{"compound": "LaCoGeN", "space_group": "P4/nmm", "method": "r2SCAN", "magnetic moment [μB/atom]": 0.00}
{"compound": "Pt11In5", "space_group": "P2/m, No. 10", "method": "r2SCAN", "magnetic moment [μB/atom]": 0.00}
{"compound": "CaZnGe", "space_group": "P-6m2", "method": "r2SCAN", "magnetic moment [μB/atom]": 0.00}
{"compound": "Lu2IrGe2", "space_group": "C2/m, No. 12", "method": "r2SCAN", "magnetic moment [μB/atom]": 0.00}
{"compound": "BaCu2O2", "space_group": "I4_1/amd, No. 141", "method": "r2SCAN", "magnetic moment [μB/atom]": 0.00}
{"compound": "NiPd2", "space_group": "I4/mmm, No. 139", "method": "r2SCAN", "magnetic moment [μB/atom]": 0.54}
{"compound": "K2Ge(OH)6", "space_group": "R-3, No. 148", "method": "r2SCAN+rVV10", "magnetic moment [μB/atom]": 0.00}
{"compound": "Ti2GeN", "space_group": "P6_3/mmc, No. 194", "method": "r2SCAN", "magnetic moment [μB/atom]": 0.00}
{"compound": "Ti6TlSb", "space_group": "Pm-3, No. 200", "method": "r2SCAN", "magnetic moment [μB/atom]": 0.00}
{"compound": "BaNiGe3", "space_group": "I4mm, No. 107", "method": "r2SCAN", "magnetic moment [μB/atom]": 0.00}
{"compound": "Mg3SeS2", "space_group": "P-3m1, No. 164", "method": "r2SCAN", "magnetic moment [μB/atom]": 0.00}
{"compound": "Nb3Au2", "space_group": "I4/mmm, No. 139", "method": "r2SCAN", "magnetic moment [μB/atom]": 0.00}